CuMn (space group No. 123) / r²SCAN / atomic volume 13 Å^3/atom
Ruddlesden-Popper HfO₄Sr₂ / r²SCAN / B_0 133 GPa
Cu₆Ga₁₄GeNi₁₂Sc₆ (space group No. 25) / r²SCAN / B_0 137 GPa
arsenopyrite-type RuSSb / r2SCAN+rVV10 / atomic volume 18 Å^3/atom
ordered K₀.₇₅Li₀.₂₅Ge (space group No. 62) / r²SCAN / calculated density 2.94 g/cm3 / decomposition energy (negative if stable) -3 meV atom⁻¹ / cohesive energy 2.78 eV per atom
Fe₂Ge₂Th (space group No. 139) / r²SCAN / minimum optical phonon frequency at q = 0 92 cm⁻¹ / ω_max(Γ) without LO-TO splitting 258 cm⁻¹
Fe₄Ge₄Nb₄Ta(3 0 1) slab (space group No. 87) / r²SCAN / surface energy γ 2.1 J/m2
BiHgNa (space group No. 62) / HSE06 with spin-orbit coupling / SOC-included electronic gap at the HSE06 level 0.00 eV